P substituting for S in In2SeS in P2/m (1 in 8) was studied in r2SCAN+D3(BJ), where its mean distance from the doped site to its 3 nearest neighbours equals 2.556 Å and its change in volume per atom equals -2.339 %.
Within HSE06, a substitutional Ge impurity at the O site (Ge_O) (site 3 of 8) in monoclinic Cu2Nb8O21 in C2/m (substitution level 1/21) (remark: doubtful: the result may have an error that comes from the set-up or the analysis) is found to have a mean distance from the doped site to its 3 nearest neighbours of 2.446 Å.
A substitutional Be impurity at the O site (Be_O) (site 1 of 2) in rhombohedral BaNi4O8 in R-3m (substitution level 1/16) was studied in r²SCAN (remark: doubtful: a label or description may not fit the structure that was computed), where its mean distance from the doped site to its 3 nearest neighbours equals 1.540 Å.
Within HSE06, a substitutional Br impurity at the I site (Br_I) in a sheet of AcPtI (25% Br substitution) is found to have a mean distance from the doped site to its 3 nearest neighbours of 3.230 Å.
Within r²SCAN, a substitutional Pb impurity at the Ag site (Pb_Ag) in rhombohedral CaAg2C2O6 in R-3 (substitution level 1/8) is found to have a mean distance from the doped site to its 3 nearest neighbours of 2.353 Å and a change in volume per atom of 2.330 %.
A substitutional Bi impurity at the Te site (Bi_Te) in rhombohedral RbScTe2 in R-3m (substitution level 1/14) was studied in r²SCAN (remark: doubtful: the k-mesh, or the interpolation on it, may be too coarse), where its mean distance from the doped site to its 3 nearest neighbours equals 2.994 Å.
Within r2SCAN+D3(BJ), a substitutional Cr impurity at the Te site (Cr_Te) (site 3 of 3) in monoclinic arsenic telluride (substitution level 1/18) is found to have a mean distance from the doped site to its 3 nearest neighbours of 2.678 Å and a change in volume per atom of -3.155 %.
A substitutional Cl impurity at the Se site (Cl_Se) (site 3 of 7) in triclinic ordered GaTe0.125Se0.875 in P1 (substitution level 1/14) was studied in r2SCAN+D3(BJ) (remark: doubtful: the cells may differ in a second way, such as a distortion that only some of them made, so their differences needn't come from the stated change), where its mean distance from the doped site to its 3 nearest neighbours equals 2.739 Å.
A substitutional Ag impurity at the Se site (Ag_Se) (site 2 of 2) in β-selenium dioxide (substitution level 1/8) was studied in r2SCAN+rVV10, where its mean distance from the doped site to its 3 nearest neighbours equals 2.143 Å and its change in volume per atom equals 10.47 %.
S substituting for O (next to 2 H and 1 Se) in CaH4SeO6 in C2/c (1 in 12) was studied in r²SCAN (remark: doubtful: two programs disagree under PBEsol), where its mean distance from the doped site to its 3 nearest neighbours equals 2.331 Å.
A substitutional Cl impurity at the Te site (Cl_Te) in CdI2-type palladium ditelluride (substitution level 1/36) was studied in r²SCAN, where its mean distance from the doped site to its 3 nearest neighbours equals 2.718 Å and its change in volume per atom equals -0.125 %.
Within r²SCAN, a substitutional Sb impurity at the Te site (Sb_Te) in rhombohedral CsAcTe2 in R-3m (7.14% Sb substitution) (remark: doubtful: the cells may be in different spin or electronic states, so their differences needn't come from the stated change) is found to have a mean distance from the doped site to its 3 nearest neighbours of 3.381 Å.